DFT results

According to r2SCAN meta-GGA, an O atom (bonded to 3 In and 1 Zn; to 2 In and 2 Zn without the defect; 2.27 Å from the defect) at an O vacancy (charge 0; the missing O was bonded to 2 In and 2 Zn; nearest metals In at 1.4 Å, Zn at 1.8 Å, In at 2.4 Å, Zn at 2.8 Å and In at 3.8 Å) in amorphous InGaZnO4 (remark: not checked against measurements; a learned potential made the glass; with the core hole its sign may differ) has an initial-state O 1s binding energy relative to the average for oxygen in the defect-free film of -0.34 eV and an O 1s binding energy shift without final-state effects, relative to the same atom in the absence of the defect of 0.05 eV.